Li2F [P-3m1] was studied in DFT (PBEsol), where its mean atomic volume equals 11.8 Å3/atom. Within DFT (PBEsol), Mn$_{3}$Co$_{3}$GaGe [P4mm, tetragonal] is found to have a mean density of states in a window of roughly ±0.2 eV centred on E$_{F}$ of 0.874 states/eV per atom, an electron spin polarization in an energy window around E$_{F}$ of 4.16 % and a largest local magnetic moment (spin contribution) of 2.168 μ_B. HfSi$_{2}$O$_{6}$ [C2, monoclinic] was studied in DFT (PBEsol) (remark: doubtful), where its frequency of the lowest Γ-point optical mode (negative values denote imaginary frequencies) equals 68.64 cm-1. Within DFT (PBEsol), ThFe$_{4}$Al$_{8}$ [I4/mmm, tetragonal] (remark: without LO-TO splitting) is found to have an ω$_{max}$(Γ) of 365 cm-1.